Calculated properties

r²SCAN, for the best-conducting or the mean polarisation run on tetragonal intermetallic Pd4Zn9 (I-42m) finished: lowest plasmon excitation energy (polarization-averaged or polarized along the best-conducting direction) = 13.01 eV
r²SCAN, for the best-conducting or the mean polarisation run on tetragonal intermetallic CaAl4 (I4/mmm) (remark: above a zero of ε1 at 1.47 eV that is too damped to count) finished: lowest plasmon excitation energy (polarization-averaged or polarized along the best-conducting direction) = 13.46 eV
r²SCAN, for the best-conducting or the mean polarisation run on tetragonal La4310 (remark: above a zero of ε1 at 1.02 eV that is too damped to count) finished: lowest plasmon excitation energy (polarization-averaged or polarized along the best-conducting direction) = 11.87 eV
r²SCAN, for the best-conducting or the mean polarisation run on tetragonal titanium tantalum nitride TiTaN (P4/nmm) (remark: above a zero of ε1 at 2.51 eV that is too damped to count) finished: lowest plasmon excitation energy (polarization-averaged or polarized along the best-conducting direction) = 14.57 eV